{"compound": "tungsten trioxide (WO3)", "space_group": "Ibam", "method": "r2SCAN+rVV10", "ρ [g cm⁻³]": 7.15, "formation energy with respect to competing phases [meV per atom]": 10, "cohesive energy (E_coh) [eV atom⁻¹]": 6.56, "measured": "WO3 (P21/c): density 7.16 g/cm³ (crystalline, approximate), cohesive energy 2439.8 kJ/mol (standard enthalpy of atomisation at 298 K)"}
{"compound": "BaAl2Ge2", "space_group": "P-3m1", "method": "r2SCAN", "ρ [g cm⁻³]": 4.50, "formation energy with respect to competing phases [meV per atom]": 17, "cohesive energy (E_coh) [eV atom⁻¹]": 3.87, "electronic DOS g(EF) [per eV per atom]": 0.07}
{"compound": "Ba2SiP4", "space_group": "I-42d", "method": "r2SCAN", "ρ [g cm⁻³]": 3.88, "formation energy with respect to competing phases [meV per atom]": -26, "cohesive energy (E_coh) [eV atom⁻¹]": 4.14}
{"compound": "MgCoCr4O8", "space_group": "F-43m", "method": "r2SCAN+U", "ρ [g cm⁻³]": 4.79, "formation energy with respect to competing phases [meV per atom]": 1}
{"compound": "KSrUTe3", "space_group": "C2/m", "method": "PBE", "ρ [g cm⁻³]": 5.58, "formation energy with respect to competing phases [meV per atom]": 24, "cohesive energy (E_coh) [eV atom⁻¹]": 3.79, "electronic DOS g(EF) [per eV per atom]": 0.48}
{"compound": "CoHf2N2", "space_group": "I4/mmm", "method": "r2SCAN", "ρ [g cm⁻³]": 12.64, "formation energy with respect to competing phases [meV per atom]": -21, "cohesive energy (E_coh) [eV atom⁻¹]": 6.96, "electronic DOS g(EF) [per eV per atom]": 0.18}
{"compound": "BC8 tin", "method": "r2SCAN", "ρ [g cm⁻³]": 6.12, "formation energy with respect to competing phases [meV per atom]": 99, "cohesive energy (E_coh) [eV atom⁻¹]": 3.16, "electronic DOS g(EF) [per eV per atom]": 0.18, "measured": "Sn (I41/amd): cohesive energy 3.13 eV per atom (0 K); Sn (white tin, I41/amd): density 7.3 g/cm³ (293 K)"}
{"compound": "Li2Mg2GeO5", "space_group": "P2_1", "method": "PBEsol", "ρ [g cm⁻³]": 3.21}
{"compound": "AgWF8", "space_group": "P2_1/m", "method": "r2SCAN+U", "ρ [g cm⁻³]": 4.56, "formation energy with respect to competing phases [meV per atom]": 62}
{"compound": "TlZn3PTe3", "space_group": "R3m", "method": "r2SCAN+rVV10", "ρ [g cm⁻³]": 6.08, "formation energy with respect to competing phases [meV per atom]": 100, "cohesive energy (E_coh) [eV atom⁻¹]": 2.66}
{"compound": "RbNaY2O4", "space_group": "P2/m", "method": "r2SCAN", "ρ [g cm⁻³]": 4.58, "formation energy with respect to competing phases [meV per atom]": 62, "cohesive energy (E_coh) [eV atom⁻¹]": 5.62}
{"compound": "double perovskite Sr2NiReO6", "method": "r2SCAN+U", "ρ [g cm⁻³]": 7.03, "formation energy with respect to competing phases [meV per atom]": 8, "electronic DOS g(EF) [per eV per atom]": 0.40}
{"compound": "cesium cobalt trichloride (CsCoCl3)", "space_group": "P6_3/mmc", "method": "r2SCAN+U+rVV10", "ρ [g cm⁻³]": 3.74, "formation energy with respect to competing phases [meV per atom]": -23}
{"compound": "EuMnSbF", "space_group": "P4/nmm", "method": "r2SCAN", "ρ [g cm⁻³]": 6.75, "formation energy with respect to competing phases [meV per atom]": -50, "cohesive energy (E_coh) [eV atom⁻¹]": 4.21}
{"compound": "Na2CuAlP2", "space_group": "P-4m2", "method": "r2SCAN+rVV10", "ρ [g cm⁻³]": 3.13, "cohesive energy (E_coh) [eV atom⁻¹]": 3.43}
{"compound": "cobalt chloride (CoCl2)", "space_group": "Fd-3m", "method": "r2SCAN+U", "ρ [g cm⁻³]": 3.35, "formation energy with respect to competing phases [meV per atom]": 12, "measured": "CoCl2 (R-3m): density 3.4 g/cm³ (298 K)"}
{"compound": "SiH2S", "space_group": "C2/m", "method": "r2SCAN+rVV10", "ρ [g cm⁻³]": 1.72, "formation energy with respect to competing phases [meV per atom]": 22, "cohesive energy (E_coh) [eV atom⁻¹]": 3.42}
{"compound": "KNdRu4As4", "space_group": "C2/m", "method": "r2SCAN", "ρ [g cm⁻³]": 7.65, "formation energy with respect to competing phases [meV per atom]": 42, "electronic DOS g(EF) [per eV per atom]": 0.45}
{"compound": "LaPS", "space_group": "Pnma", "method": "r2SCAN", "ρ [g cm⁻³]": 4.87, "cohesive energy (E_coh) [eV atom⁻¹]": 5.26, "electronic DOS g(EF) [per eV per atom]": 0.005}
{"compound": "elpasolite Rb2KCoF6", "method": "r2SCAN", "ρ [g cm⁻³]": 3.91, "formation energy with respect to competing phases [meV per atom]": -34, "cohesive energy (E_coh) [eV atom⁻¹]": 4.01}
{"compound": "CuMnO3", "space_group": "R3c", "method": "r2SCAN", "ρ [g cm⁻³]": 5.85, "formation energy with respect to competing phases [meV per atom]": 97, "cohesive energy (E_coh) [eV atom⁻¹]": 4.55, "electronic DOS g(EF) [per eV per atom]": 0.36}
{"compound": "RaCeO3", "space_group": "R-3c", "method": "r2SCAN", "ρ [g cm⁻³]": 7.75, "cohesive energy (E_coh) [eV atom⁻¹]": 6.16}
{"compound": "silver metaphosphate (AgPO3)", "space_group": "R32", "method": "PBE", "ρ [g cm⁻³]": 1.47, "formation energy with respect to competing phases [meV per atom]": 38, "cohesive energy (E_coh) [eV atom⁻¹]": 4.57}
{"compound": "Ca3S2Br2", "space_group": "I4/mmm", "method": "vdW-DF-cx", "ρ [g cm⁻³]": 3.01}